Within DFT (r2SCAN), La₁₂Ni₆Zn in Im-3, No. 204 is found to have a permittivity at 633 nm (ε1) of -7.7 and a permittivity at 633 nm (ε2) of 17.